{"formula": "CaGe₂PtZn", "sg": "I-4m2", "xc": "DFT-PBEsol", "product of resistivity and electron mean free path along the c direction [10⁻¹⁶ Ω m²]": 13.87}